Computed values

Calculations on Al2TeO6 [P-31m] (under biaxial strain of +3% in the (11-20) plane, other dimensions fixed) with HLE16 (remark: doubtful) yield a directionally averaged hole effective mass (harmonic mean) of 0.944 m₀.

Calculations on Ba2InGaO5 [Cm] (-0.5% biaxial strain in the (001) plane) with mBJ yield a directionally averaged hole effective mass (harmonic mean) of 3.663 m₀.

Calculations on PbCd3S4 [Pm] (ε_biax = +2.25% in the (001) plane) with TM (remark: doubtful: it relaxed to a cell whose proportions differ from the given one's by over 8%) yield a directionally averaged hole effective mass (harmonic mean) of 0.958 m₀, a total energy per atom referenced to zero strain of 5.626 meV atom⁻¹ and a mean in-plane stress σ∥ (positive = tensile) of 1.617 GPa.

Calculations on ordered Cd0.25Zn0.75O [R-3m] with PBEsol (remark: doubtful: the gap is so narrow that the bands may be inverted) yield a directionally averaged hole effective mass (harmonic mean) of 0.752 m₀.

Calculations on K3Na2AuO2Te [P-4m2] (under biaxial strain of +2% in the (001) plane, other dimensions fixed) with HLE17 yield a directionally averaged hole effective mass (harmonic mean) of 1.643 m₀.

With PBEsol, we obtain for Y2SnTe4 [Cm] (pressurized to 2 GPa) (remark: doubtful: the gap is so narrow that the bands may be inverted) a directionally averaged hole effective mass (harmonic mean) of 0.481 m₀.

With vdW-DF-C09, we obtain for GeBi2Te4 [R-3m] a directionally averaged hole effective mass (harmonic mean) of 0.059 m₀.

Calculations on Sr3Al2O6 [I4/mmm] (-1.2% biaxial strain in the (100) plane) with PBEsol yield a directionally averaged hole effective mass (harmonic mean) of 1.054 m₀, a total energy per atom referenced to zero strain of 2.265 meV atom⁻¹ and a mean in-plane stress σ∥ (positive = tensile) of -2.362 GPa.

With mBJ, we obtain for Ca2Cu2ZnO2S2 [I4/mmm] a directionally averaged hole effective mass (harmonic mean) of 0.780 m₀.

With r2SCAN+D3(BJ), we obtain for H5NCl2 [Imm2] (+5.4% shear strain between [010] and [001]) (remark: doubtful) a directionally averaged hole effective mass (harmonic mean) of 1.736 m₀.

Calculations on Cu2AlIn5P4S4 [I-42m] with r2SCAN yield a directionally averaged hole effective mass (harmonic mean) of 0.365 m₀.

With optB88-vdW, we obtain for BaSrGe2Se4 [P2/m] a directionally averaged hole effective mass (harmonic mean) of 0.534 m₀.

With TASK, we obtain for CdSiP2 [I-42d] (-1.5% biaxial strain in the (001) plane) a directionally averaged hole effective mass (harmonic mean) of 0.342 m₀. In the lab, unstrained CdSiP2 (chalcopyrite, I-42d) shows a hole mass of 0.7 m_e.

Calculations on Mg4Sn3GeN8 [P1] with r2SCAN yield a directionally averaged hole effective mass (harmonic mean) of 0.534 m₀.

With MVS, we obtain for ordered ZnSe0.5S0.5 [P-4m2] a directionally averaged hole effective mass (harmonic mean) of 0.437 m₀.

Calculations on pyrite-type GeN2 (ε_biax = -1% in the (001) plane) with r2SCAN yield a directionally averaged hole effective mass (harmonic mean) of 0.509 m₀, a total energy per atom referenced to zero strain of 3.786 meV atom⁻¹ and a mean in-plane stress σ∥ (positive = tensile) of -6.665 GPa.

With TASK, we obtain for GeClBr [C2/m] a directionally averaged hole effective mass (harmonic mean) of 1.718 m₀.

Calculations on La3Ga5SnO14 [P321] (-3% biaxial strain in the (0001) plane) with PBEsol (remark: doubtful) yield a directionally averaged hole effective mass (harmonic mean) of 3.914 m₀.

With rVV10, we obtain for beta-SnSe (ε_biax = -1.5% in the (001) plane) a directionally averaged hole effective mass (harmonic mean) of 0.085 m₀, a total energy per atom referenced to zero strain of 2.386 meV atom⁻¹ and a mean in-plane stress σ∥ (positive = tensile) of -0.925 GPa. Experimentally, unstrained SnSe (orthorhombic, distorted NaCl, Pnma) has a hole mass of 0.15 m_e.

With r2SCAN+rVV10, we obtain for MnSe [R-3m] a directionally averaged hole effective mass (harmonic mean) of 0.295 m₀ and a maximum local spin moment of 4.347 Bohr magnetons.

With r2SCAN+rVV10, we obtain for Y4Al3N7 [R3m] a directionally averaged hole effective mass (harmonic mean) of 0.475 m₀.

Calculations on BeNa2SiTeSe3 [P1] with BEEF-vdW yield a directionally averaged hole effective mass (harmonic mean) of 0.509 m₀.

With r2SCAN, we obtain for InGa5Al2As8 [C2] (pressurized to 4.5 GPa) a directionally averaged hole effective mass (harmonic mean) of 0.185 m₀.

With GLLB-SC, we obtain for BaYSe2H [P4/mmm] a directionally averaged hole effective mass (harmonic mean) of 0.511 m₀.